DFT results

Task: estimate the r²SCAN+rVV10 result for tetragonal (P42/nmc) ZrO2 with Be on 3.12% of the cation sites and compensating vacancies on 1.56% of the O sites (clamped to the polar phase's (001) plane at -2% biaxial strain, in its own lowest orientation, one quasi-random Zr31BeO63 cell).
Answer: average bond length of Be 1.675 Å